ordered MgSe0.5S0.5 in P-4m2, tetragonal was studied in AMSET without the carriers' screening of phonons (r²SCAN's bands fitted to HSE06's, with spin-orbit coupling), where its electron mobility at 900 K (AMSET) equals 24 cm²/(V s), its AMSET-calculated power factor (PF) at 900 K, maximised over electron concentration equals 4.4 μW/(cm K²), its Seebeck coefficient calculated with AMSET at 900 K and an electron concentration of 10¹⁹ cm⁻³ equals -275 μV/K, its ZT at optimal n-type doping (T = 900 K, assumed κL) equals 0.27, its μe (AMSET, 900 K, second-best axis) equals 24 cm²/(V s) and its electron POP scattering rate at 900 K (undoped crystal) equals 236.1 per ps.
Within AMSET without the carriers' screening of phonons (r²SCAN's bands fitted to HSE06's, with spin-orbit coupling), Cd2Zn2SeS3 in C2, monoclinic is found to have an electron mobility at 900 K (AMSET) of 54 cm²/(V s), an AMSET-calculated power factor (PF) at 900 K, maximised over electron concentration of 4.4 μW/(cm K²), a Seebeck coefficient calculated with AMSET at 900 K and an electron concentration of 10¹⁹ cm⁻³ of -225 μV/K, a ZT at optimal n-type doping (T = 900 K, assumed κL) of 0.31, a μe (AMSET, 900 K, second-best axis) of 54 cm²/(V s) and an electron POP scattering rate at 900 K (undoped crystal) of 156.5 per ps.
LaBiO4 in C2/c was studied in AMSET without the carriers' screening of phonons (r²SCAN's bands fitted to HSE06's, with spin-orbit coupling), where its electron mobility at 900 K (AMSET) equals 7 cm²/(V s), its AMSET-calculated power factor (PF) at 900 K, maximised over electron concentration equals 2.2 μW/(cm K²), its Seebeck coefficient calculated with AMSET at 900 K and an electron concentration of 10¹⁹ cm⁻³ equals -327 μV/K, its ZT at optimal n-type doping (T = 900 K, assumed κL) equals 0.17, its μe (AMSET, 900 K, second-best axis) equals 6 cm²/(V s) and its electron POP scattering rate at 900 K (undoped crystal) equals 451.9 per ps.
Within AMSET without the carriers' screening of phonons (r²SCAN's bands fitted to HSE06's, with spin-orbit coupling), SrGeOSe2 in P2_12_12_1, orthorhombic is found to have an electron mobility at 900 K (AMSET) of 6 cm²/(V s), an AMSET-calculated power factor (PF) at 900 K, maximised over electron concentration of 1.2 μW/(cm K²), a Seebeck coefficient calculated with AMSET at 900 K and an electron concentration of 10¹⁹ cm⁻³ of -302 μV/K, a ZT at optimal n-type doping (T = 900 K, assumed κL) of 0.10, a μe (AMSET, 900 K, second-best axis) of 6 cm²/(V s) and an electron POP scattering rate at 900 K (undoped crystal) of 585.8 per ps.